Relaxed structures from a DFT study of CH2 adsorbed on Ir(111) precovered with 3.1 acac per nm²

They can include metastable forms and reference structures, such as a clean host or a free molecule. Learned potentials proposed many of the starting structures, and made any amorphous part.

A slab (C26H37Ir150O10), relaxed in rev-vdW-DF2 with the first 100 atoms held:
223
Lattice="13.643 0 0 -6.8215 11.8152 0 0 0 30" pbc="T T F"
Ir 1.364 0.788 6
Ir 4.093 0.788 6
Ir 6.821 0.788 6
Ir 9.55 0.788 6
Ir 12.279 0.788 6
Ir 0 3.151 6
Ir 2.729 3.151 6
Ir 5.457 3.151 6
Ir 8.186 3.151 6
Ir 10.914 3.151 6
Ir -1.364 5.514 6
Ir 1.364 5.514 6
Ir 4.093 5.514 6
Ir 6.822 5.514 6
Ir 9.55 5.514 6
Ir -2.729 7.877 6
Ir 0 7.877 6
Ir 2.729 7.877 6
Ir 5.457 7.877 6
Ir 8.186 7.877 6
Ir -4.093 10.24 6
Ir -1.364 10.24 6
Ir 1.364 10.24 6
Ir 4.093 10.24 6
Ir 6.822 10.24 6
Ir 0 0 8.228
Ir 2.729 0 8.228
Ir 5.457 0 8.228
Ir 8.186 0 8.228
Ir 10.914 0 8.228
Ir -1.364 2.363 8.228
Ir 1.364 2.363 8.228
Ir 4.093 2.363 8.228
Ir 6.822 2.363 8.228
Ir 9.55 2.363 8.228
Ir -2.729 4.726 8.228
Ir 0 4.726 8.228
Ir 2.729 4.726 8.228
Ir 5.457 4.726 8.228
Ir 8.186 4.726 8.228
Ir -4.093 7.089 8.228
Ir -1.364 7.089 8.228
Ir 1.364 7.089 8.228
Ir 4.093 7.089 8.228
Ir 6.821 7.089 8.228
Ir -5.457 9.452 8.228
Ir -2.729 9.452 8.228
Ir 0 9.452 8.228
Ir 2.729 9.452 8.228
Ir 5.457 9.452 8.228
Ir 0 1.575 10.456
Ir 2.729 1.575 10.456
Ir 5.457 1.575 10.456
Ir 8.186 1.575 10.456
Ir 10.914 1.575 10.456
Ir -1.364 3.938 10.456
Ir 1.364 3.938 10.456
Ir 4.093 3.938 10.456
Ir 6.822 3.938 10.456
Ir 9.55 3.938 10.456
Ir -2.729 6.301 10.456
Ir 0 6.301 10.456
Ir 2.729 6.301 10.456
Ir 5.457 6.301 10.456
Ir 8.186 6.301 10.456
Ir -4.093 8.665 10.456
Ir -1.364 8.665 10.456
Ir 1.364 8.665 10.456
Ir 4.093 8.665 10.456
Ir 6.821 8.665 10.456
Ir -5.457 11.027 10.456
Ir -2.729 11.027 10.456
Ir 0 11.027 10.456
Ir 2.729 11.027 10.456
Ir 5.457 11.027 10.456
Ir 1.364 0.788 12.684
Ir 4.093 0.788 12.684
Ir 6.821 0.788 12.684
Ir 9.55 0.788 12.684
Ir 12.279 0.788 12.684
Ir 0 3.151 12.684
Ir 2.729 3.151 12.684
Ir 5.457 3.151 12.684
Ir 8.186 3.151 12.684
Ir 10.914 3.151 12.684
Ir -1.364 5.514 12.684
Ir 1.364 5.514 12.684
Ir 4.093 5.514 12.684
Ir 6.822 5.514 12.684
Ir 9.55 5.514 12.684
Ir -2.729 7.877 12.684
Ir 0 7.877 12.684
Ir 2.729 7.877 12.684
Ir 5.457 7.877 12.684
Ir 8.186 7.877 12.684
Ir -4.093 10.24 12.684
Ir -1.364 10.24 12.684
Ir 1.364 10.24 12.684
Ir 4.093 10.24 12.684
Ir 6.822 10.24 12.684
Ir 0.004 0.022 14.934
Ir 10.918 0.001 14.891
Ir -1.366 2.376 14.923
Ir 1.36 2.363 14.9
Ir 4.092 2.38 14.889
Ir 6.819 2.381 14.88
Ir 9.556 2.355 14.891
Ir -2.739 4.746 14.903
Ir 0.012 4.722 14.898
Ir 2.732 4.722 14.943
Ir 5.455 4.738 14.898
Ir 8.181 4.739 14.897
Ir -4.088 7.091 14.909
Ir -1.363 7.08 14.916
Ir 1.402 7.068 14.909
Ir 4.096 7.117 14.942
Ir 6.843 7.094 14.934
Ir -2.715 9.443 14.927
Ir -0.003 9.443 14.912
Ir 5.481 9.444 14.932
Ir -5.457 9.475 14.937
Ir 2.739 9.462 14.931
Ir -4.083 11.805 14.918
Ir -1.361 11.801 14.899
Ir 1.367 11.804 14.901
Ir 5.466 1.57 17.023
Ir 8.141 1.604 17.046
Ir -0.078 1.608 17.096
Ir 2.75 1.561 17.074
Ir -1.428 3.914 17.096
Ir 4.085 3.878 17.086
Ir 9.489 3.876 17.056
Ir 8.192 6.232 17.081
Ir 0.005 6.265 17.129
Ir 2.704 6.29 17.148
Ir 5.449 6.308 17.086
Ir 1.355 8.611 17.056
Ir -4.093 8.661 17.104
Ir -1.366 8.652 17.108
Ir 4.081 8.704 17.141
Ir 6.831 8.664 17.121
Ir -2.723 11.01 17.117
Ir -0.013 11.023 17.143
Ir 2.649 11.043 17.092
Ir 5.45 11.031 17.089
Ir -5.458 11.061 17.119
Ir 10.867 1.527 17.195
Ir 1.363 3.867 17.216
Ir 6.774 3.941 17.212
Ir -2.801 6.323 17.39
C -1.272 5.589 18.538
H -1.384 4.386 18.83
C 10.736 0.512 19.126
C 2.407 1.768 19.113
O 0.055 2.071 19.078
C 1.239 2.792 19.148
O 4.604 3.699 19.071
C 5.812 4.377 19.137
C 5.496 5.9 19.129
O 8.517 6.153 19.079
C 5.095 11.308 19.127
O 2.739 11.587 19.064
C -4.139 8.331 19.166
O 7.106 8.699 19.239
O -5.327 11.332 19.245
O 3.089 6.278 19.267
C -3.916 6.785 19.264
O -1.102 8.659 19.269
O 4.233 9.028 19.273
C -0.128 10.863 19.308
O -2.51 11.222 19.289
C -0.106 9.404 19.546
H 3.289 2.197 19.609
H -1.085 5.939 19.562
H 6.312 6.446 19.625
H 5.966 11.752 19.632
H -3.314 8.854 19.672
H 0.761 11.344 19.729
C 1.972 0.531 19.806
C 4.206 6.171 19.821
C 8.214 8.642 19.823
C 4.671 10.064 19.827
C -1.37 11.491 19.764
H 9.851 2.214 20.107
H 6.971 2.827 20.092
H 0.502 4.543 20.207
H 1.147 7.767 20.174
H 1.94 9.382 20.221
C 10.703 1.533 20.251
H 11.638 2.111 20.266
C 1.259 3.757 20.323
C 6.706 3.88 20.259
H 7.627 4.477 20.296
H 2.244 4.231 20.4
C 1.004 8.835 20.387
H 10.57 5.229 20.517
C -3.294 6.305 20.567
H 4.998 1.552 20.704
H -2.382 6.866 20.812
C 5.502 0.604 20.947
H 10.578 1.024 21.228
H 6.179 3.961 21.232
C 1.966 0.518 21.313
H 6.532 0.808 21.262
H 1.043 3.209 21.26
C 4.21 6.243 21.323
C 8.164 8.753 21.323
C 4.656 10.074 21.331
H 9.622 6.452 21.385
H 0.716 8.955 21.451
H 0.927 0.693 21.645
H 7.428 9.507 21.628
H 3.703 10.533 21.649
H 2.598 1.31 21.729
H 4.235 5.21 21.712
H 3.303 6.737 21.696
H 5.114 6.75 21.69
H 7.834 7.778 21.724
H 4.703 9.056 21.738
H 5.466 10.695 21.736
H -4.536 11.354 21.691
H 4.958 0.135 21.785
H -4.495 8.98 21.75

A slab (C26H37Ir150O10), relaxed in rev-vdW-DF2 with the first 100 atoms held:
223
Lattice="13.643 0 0 -6.8215 11.8152 0 0 0 30" pbc="T T F"
Ir 1.364 0.788 6
Ir 4.093 0.788 6
Ir 6.821 0.788 6
Ir 9.55 0.788 6
Ir 12.279 0.788 6
Ir 0 3.151 6
Ir 2.729 3.151 6
Ir 5.457 3.151 6
Ir 8.186 3.151 6
Ir 10.914 3.151 6
Ir -1.364 5.514 6
Ir 1.364 5.514 6
Ir 4.093 5.514 6
Ir 6.822 5.514 6
Ir 9.55 5.514 6
Ir -2.729 7.877 6
Ir 0 7.877 6
Ir 2.729 7.877 6
Ir 5.457 7.877 6
Ir 8.186 7.877 6
Ir -4.093 10.24 6
Ir -1.364 10.24 6
Ir 1.364 10.24 6
Ir 4.093 10.24 6
Ir 6.822 10.24 6
Ir 0 0 8.228
Ir 2.729 0 8.228
Ir 5.457 0 8.228
Ir 8.186 0 8.228
Ir 10.914 0 8.228
Ir -1.364 2.363 8.228
Ir 1.364 2.363 8.228
Ir 4.093 2.363 8.228
Ir 6.822 2.363 8.228
Ir 9.55 2.363 8.228
Ir -2.729 4.726 8.228
Ir 0 4.726 8.228
Ir 2.729 4.726 8.228
Ir 5.457 4.726 8.228
Ir 8.186 4.726 8.228
Ir -4.093 7.089 8.228
Ir -1.364 7.089 8.228
Ir 1.364 7.089 8.228
Ir 4.093 7.089 8.228
Ir 6.821 7.089 8.228
Ir -5.457 9.452 8.228
Ir -2.729 9.452 8.228
Ir 0 9.452 8.228
Ir 2.729 9.452 8.228
Ir 5.457 9.452 8.228
Ir 0 1.575 10.456
Ir 2.729 1.575 10.456
Ir 5.457 1.575 10.456
Ir 8.186 1.575 10.456
Ir 10.914 1.575 10.456
Ir -1.364 3.938 10.456
Ir 1.364 3.938 10.456
Ir 4.093 3.938 10.456
Ir 6.822 3.938 10.456
Ir 9.55 3.938 10.456
Ir -2.729 6.301 10.456
Ir 0 6.301 10.456
Ir 2.729 6.301 10.456
Ir 5.457 6.301 10.456
Ir 8.186 6.301 10.456
Ir -4.093 8.665 10.456
Ir -1.364 8.665 10.456
Ir 1.364 8.665 10.456
Ir 4.093 8.665 10.456
Ir 6.821 8.665 10.456
Ir -5.457 11.027 10.456
Ir -2.729 11.027 10.456
Ir 0 11.027 10.456
Ir 2.729 11.027 10.456
Ir 5.457 11.027 10.456
Ir 1.364 0.788 12.684
Ir 4.093 0.788 12.684
Ir 6.821 0.788 12.684
Ir 9.55 0.788 12.684
Ir 12.279 0.788 12.684
Ir 0 3.151 12.684
Ir 2.729 3.151 12.684
Ir 5.457 3.151 12.684
Ir 8.186 3.151 12.684
Ir 10.914 3.151 12.684
Ir -1.364 5.514 12.684
Ir 1.364 5.514 12.684
Ir 4.093 5.514 12.684
Ir 6.822 5.514 12.684
Ir 9.55 5.514 12.684
Ir -2.729 7.877 12.684
Ir 0 7.877 12.684
Ir 2.729 7.877 12.684
Ir 5.457 7.877 12.684
Ir 8.186 7.877 12.684
Ir -4.093 10.24 12.684
Ir -1.364 10.24 12.684
Ir 1.364 10.24 12.684
Ir 4.093 10.24 12.684
Ir 6.822 10.24 12.684
Ir 5.462 0.037 14.919
Ir 8.203 0.02 14.903
Ir 10.923 0.007 14.885
Ir 13.639 0.001 14.89
Ir 1.354 2.376 14.927
Ir 4.063 2.353 14.945
Ir 6.818 2.375 14.948
Ir 9.549 2.363 14.895
Ir 12.254 2.359 14.936
Ir -2.724 4.742 14.921
Ir -0.022 4.719 14.949
Ir 2.703 4.731 14.929
Ir 5.439 4.72 14.9
Ir 8.166 4.716 14.893
Ir -4.085 7.096 14.903
Ir -1.361 7.094 14.937
Ir 1.359 7.083 14.912
Ir 4.078 7.074 14.902
Ir 6.803 7.074 14.883
Ir -2.725 9.449 14.913
Ir -5.455 9.455 14.9
Ir 0.004 9.452 14.904
Ir 2.726 9.453 14.89
Ir 5.461 9.463 14.887
Ir -4.114 11.812 14.925
Ir 8.18 6.31 17.026
Ir 4.162 8.636 17.047
Ir 6.813 8.606 17.049
Ir -0.019 11.07 17.043
Ir 2.69 1.535 17.14
Ir 10.908 1.482 17.08
Ir -0.011 1.56 17.091
Ir -1.403 3.921 17.124
Ir 1.36 3.943 17.114
Ir 4.073 3.939 17.092
Ir 6.865 3.964 17.093
Ir 9.539 3.958 17.074
Ir -2.725 6.318 17.122
Ir 2.75 6.348 17.117
Ir -4.083 8.655 17.144
Ir -1.323 8.688 17.105
Ir 1.376 8.711 17.147
Ir -5.449 10.942 17.089
Ir -2.708 11.047 17.06
Ir 2.736 10.982 17.128
Ir 5.456 1.583 17.156
Ir 8.229 1.578 17.215
Ir 0.02 6.309 17.166
Ir 5.456 6.261 17.228
Ir 5.493 11.005 17.173
C 2.034 9.888 18.724
C -0.072 1.08 19.122
O 10.458 1.357 19.066
C 9.232 1.996 19.141
C 9.503 3.531 19.106
C 4.398 4.169 19.138
O 6.75 4.495 19.08
C 5.561 5.205 19.148
O -5.998 10.705 19.051
C 6.423 11.372 19.115
O 1.167 3.978 19.23
O 2.344 1.432 19.268
O 5.284 1.899 19.267
O -1.744 3.881 19.262
C 0.223 6.207 19.279
O -3.016 6.413 19.288
O 2.584 6.697 19.267
C -3.829 8.683 19.309
O -1.425 8.871 19.271
H 2.841 9.463 19.342
H 1.244 10.341 19.348
C -2.556 9.395 19.544
H -0.873 1.634 19.639
H 8.674 4.059 19.599
H 3.519 4.593 19.645
C 1.434 6.981 19.715
C -3.812 7.286 19.743
H -4.676 9.238 19.728
C 1.232 1.271 19.823
C 4.81 2.914 19.826
C 10.773 3.797 19.811
H -0.667 6.62 19.775
C 0.56 4.873 19.86
H 6.308 6.99 20.102
H 5.388 9.755 20.084
H 8.166 0.431 20.184
C 5.544 10.835 20.231
H -3.488 11.222 20.216
H -1.692 11.258 20.189
H 4.573 11.35 20.231
C 8.404 1.496 20.311
C 5.55 6.217 20.282
H 7.469 2.064 20.388
H 4.568 6.699 20.351
C -2.576 10.638 20.39
H 8.421 5.937 20.645
H 0.506 8.615 20.724
C 8.943 6.875 20.885
C 1.31 7.886 20.906
H 8.213 7.654 21.132
H 2.255 8.4 21.115
H 5.779 5.715 21.244
H 6.034 10.982 21.214
C 1.255 1.148 21.325
H 8.977 1.606 21.252
C 4.735 2.868 21.327
C 10.747 3.846 21.318
C 0.413 4.652 21.342
H 0.071 3.631 21.54
H -2.562 10.324 21.454
H 1.414 0.082 21.561
H 4.79 1.835 21.692
H 11.251 2.944 21.707
H 3.823 3.365 21.689
H 5.594 3.434 21.729
H 9.72 3.866 21.699
H -2.352 4.727 21.681
H 0.298 1.444 21.774
H 2.084 1.723 21.757
H 1.405 4.773 21.814
H -0.276 5.372 21.799
H 9.577 6.696 21.772
H 1.019 7.294 21.79

A slab (C25H35Ir150O10), relaxed in rev-vdW-DF2 with the first 100 atoms held:
220
Lattice="13.643 0 0 -6.8215 11.8152 0 0 0 30" pbc="T T F"
Ir 1.364 0.788 6
Ir 4.093 0.788 6
Ir 6.821 0.788 6
Ir 9.55 0.788 6
Ir 12.279 0.788 6
Ir 0 3.151 6
Ir 2.729 3.151 6
Ir 5.457 3.151 6
Ir 8.186 3.151 6
Ir 10.914 3.151 6
Ir -1.364 5.514 6
Ir 1.364 5.514 6
Ir 4.093 5.514 6
Ir 6.822 5.514 6
Ir 9.55 5.514 6
Ir -2.729 7.877 6
Ir 0 7.877 6
Ir 2.729 7.877 6
Ir 5.457 7.877 6
Ir 8.186 7.877 6
Ir -4.093 10.24 6
Ir -1.364 10.24 6
Ir 1.364 10.24 6
Ir 4.093 10.24 6
Ir 6.822 10.24 6
Ir 0 0 8.228
Ir 2.729 0 8.228
Ir 5.457 0 8.228
Ir 8.186 0 8.228
Ir 10.914 0 8.228
Ir -1.364 2.363 8.228
Ir 1.364 2.363 8.228
Ir 4.093 2.363 8.228
Ir 6.822 2.363 8.228
Ir 9.55 2.363 8.228
Ir -2.729 4.726 8.228
Ir 0 4.726 8.228
Ir 2.729 4.726 8.228
Ir 5.457 4.726 8.228
Ir 8.186 4.726 8.228
Ir -4.093 7.089 8.228
Ir -1.364 7.089 8.228
Ir 1.364 7.089 8.228
Ir 4.093 7.089 8.228
Ir 6.821 7.089 8.228
Ir -5.457 9.452 8.228
Ir -2.729 9.452 8.228
Ir 0 9.452 8.228
Ir 2.729 9.452 8.228
Ir 5.457 9.452 8.228
Ir 0 1.575 10.456
Ir 2.729 1.575 10.456
Ir 5.457 1.575 10.456
Ir 8.186 1.575 10.456
Ir 10.914 1.575 10.456
Ir -1.364 3.938 10.456
Ir 1.364 3.938 10.456
Ir 4.093 3.938 10.456
Ir 6.822 3.938 10.456
Ir 9.55 3.938 10.456
Ir -2.729 6.301 10.456
Ir 0 6.301 10.456
Ir 2.729 6.301 10.456
Ir 5.457 6.301 10.456
Ir 8.186 6.301 10.456
Ir -4.093 8.665 10.456
Ir -1.364 8.665 10.456
Ir 1.364 8.665 10.456
Ir 4.093 8.665 10.456
Ir 6.821 8.665 10.456
Ir -5.457 11.027 10.456
Ir -2.729 11.027 10.456
Ir 0 11.027 10.456
Ir 2.729 11.027 10.456
Ir 5.457 11.027 10.456
Ir 1.364 0.788 12.684
Ir 4.093 0.788 12.684
Ir 6.821 0.788 12.684
Ir 9.55 0.788 12.684
Ir 12.279 0.788 12.684
Ir 0 3.151 12.684
Ir 2.729 3.151 12.684
Ir 5.457 3.151 12.684
Ir 8.186 3.151 12.684
Ir 10.914 3.151 12.684
Ir -1.364 5.514 12.684
Ir 1.364 5.514 12.684
Ir 4.093 5.514 12.684
Ir 6.822 5.514 12.684
Ir 9.55 5.514 12.684
Ir -2.729 7.877 12.684
Ir 0 7.877 12.684
Ir 2.729 7.877 12.684
Ir 5.457 7.877 12.684
Ir 8.186 7.877 12.684
Ir -4.093 10.24 12.684
Ir -1.364 10.24 12.684
Ir 1.364 10.24 12.684
Ir 4.093 10.24 12.684
Ir 6.822 10.24 12.684
Ir 0.011 0.021 14.932
Ir 1.364 2.363 14.896
Ir 4.091 2.382 14.894
Ir 6.819 2.381 14.883
Ir 9.556 2.356 14.89
Ir 12.276 2.357 14.897
Ir -2.733 4.74 14.9
Ir 0.01 4.711 14.897
Ir 2.735 4.723 14.945
Ir 5.455 4.739 14.899
Ir 8.18 4.737 14.896
Ir -4.09 7.096 14.9
Ir -1.365 7.088 14.909
Ir 1.392 7.066 14.934
Ir 4.098 7.117 14.946
Ir 6.845 7.095 14.937
Ir 0.002 9.447 14.911
Ir 5.487 9.443 14.939
Ir -5.456 9.48 14.936
Ir -2.709 9.451 14.922
Ir 2.744 9.462 14.933
Ir -4.08 11.809 14.924
Ir -1.36 11.806 14.904
Ir 1.369 11.807 14.902
Ir 4.098 11.814 14.894
Ir 5.464 1.575 17.029
Ir 8.146 1.613 17.046
Ir -0.084 1.617 17.078
Ir 2.74 1.578 17.089
Ir 4.081 3.883 17.094
Ir 9.534 3.892 17.052
Ir -1.418 3.961 17.06
Ir 8.188 6.223 17.087
Ir -0.021 6.26 17.073
Ir 5.459 6.312 17.09
Ir -1.353 8.616 17.103
Ir 1.368 8.63 17.065
Ir -4.081 8.671 17.09
Ir 4.088 8.705 17.146
Ir 6.856 8.659 17.132
Ir -2.721 11.02 17.117
Ir -0.012 11.031 17.138
Ir 2.658 11.048 17.091
Ir 5.456 11.038 17.09
Ir -5.455 11.063 17.123
Ir 10.869 1.538 17.195
Ir 1.325 3.9 17.215
Ir 6.774 3.939 17.208
Ir -2.762 6.299 17.228
Ir 2.712 6.295 17.167
O -0.008 2.116 19.049
C 10.738 0.513 19.129
C 2.346 1.814 19.125
C 1.175 2.84 19.137
O 4.612 3.697 19.076
C 5.823 4.37 19.137
C 5.515 5.895 19.133
O 8.673 6.069 19.06
C -3.745 6.717 19.14
C -4.04 8.249 19.132
C 5.105 11.32 19.128
O 2.746 11.584 19.062
O -1.049 8.661 19.241
O -5.345 11.355 19.242
O 3.109 6.28 19.275
O 7.198 8.638 19.259
O 4.269 9.031 19.275
C -0.129 10.889 19.298
O -2.517 11.21 19.281
C -0.07 9.428 19.527
H 3.219 2.248 19.635
H 6.333 6.435 19.632
H -3.23 8.795 19.639
H 5.971 11.778 19.629
H 0.75 11.387 19.723
C 1.911 0.569 19.811
C 4.227 6.167 19.828
C 8.311 8.506 19.821
C 4.713 10.066 19.827
C -1.384 11.486 19.764
H 9.827 2.196 20.116
H 6.973 2.814 20.092
H 0.316 4.545 20.14
H -2.746 5.091 20.136
H 1.208 7.818 20.171
H 1.961 9.456 20.244
C 10.696 1.535 20.252
H 11.615 2.136 20.258
C 1.136 3.828 20.289
C 6.722 3.87 20.255
H 7.651 4.456 20.279
C -2.893 6.172 20.274
H -1.916 6.673 20.299
H 2.082 4.378 20.355
C 1.037 8.882 20.386
H 4.992 1.543 20.704
C 5.465 0.582 20.961
H 10.592 1.024 21.23
H 0.96 3.293 21.242
H 6.205 3.964 21.231
H -3.402 6.33 21.245
C 1.856 0.559 21.315
H 6.486 0.762 21.318
C 4.229 6.226 21.331
C 8.304 8.512 21.325
C 4.76 10.059 21.329
H 0.722 8.986 21.444
H 0.848 0.903 21.608
H 4.223 5.188 21.707
H 3.334 6.739 21.705
H 5.145 6.704 21.706
H 8.279 7.459 21.66
H -4.419 8.959 21.725
H 4.729 9.037 21.726
H 7.417 9.024 21.716
H 3.875 10.607 21.697
H 5.646 10.595 21.696
H -4.82 11.358 21.704
H 4.875 0.12 21.77
H 2.585 1.25 21.755
